{"formula": "Be2Mg2STe3", "sg": "No. 25", "xc": "HISS", "calculated band gap [eV]": 2.7}